Simulation summary

1. TlSbGe2N4 (space group #82), on the lattice of TlYGe2N4: DFT-PBEsol average nearest-neighbour interatomic distance 2.020 angstrom, ⟨d_NN⟩ (Sb site, 4-fold coordination) 2.404 angstrom
2. H2CdGeO4 (space group Pm): DFT-PBE electron effective mass 0.25 m_e